Calculated properties

At the HSE06 level, an Ag atom occupying a Hf lattice site in ordered Hf$_{0.5}$Zr$_{0.5}$O$_2$ [Pc, no. 7] (net spin 1 μB at charge 0 and 0 μB at charge -1) (remark: such values missed their lab check) shows a free-to-bound emission linewidth at 0 K (electron capture in charge state 0) of 0.64 eV.
At the HISS level, a Ta atom occupying a Zr lattice site in monoclinic zirconia (net spin 0 μB at charge +1 and 1 μB at charge 0) (remark: the host also self-traps holes; such values missed their lab check) shows a FWHM at 0 K of the luminescence from hole capture by a centre of charge 0 of 0.60 eV.
At the DD-r2SCAN level, the Ge-P pair (Ge$_{Si}$–P$_{Si}$) in β-silicon nitride (net spin 1 μB at charge 0 and 0 μB at charge -1, in a metastable form at charge -1) (remark: one charge is never the lowest (negative U); such values missed their lab check) shows a FWHM at 0 K of the luminescence from hole capture by a centre of charge -1 of 0.68 eV.
According to HSE06, a Ru atom occupying a Cd lattice site in zinc blende cadmium telluride [F$\bar{4}$3m, no. 216] (net spin 1 μB at charge +1 and 2 μB at charge 0, in a metastable form at charge 0) (remark: such values missed their lab check) has a free-to-bound emission linewidth at 0 K (electron capture in charge state +1) of 0.12 eV and a FWHM at 0 K of the luminescence from hole capture by a centre of charge 0 of 0.11 eV.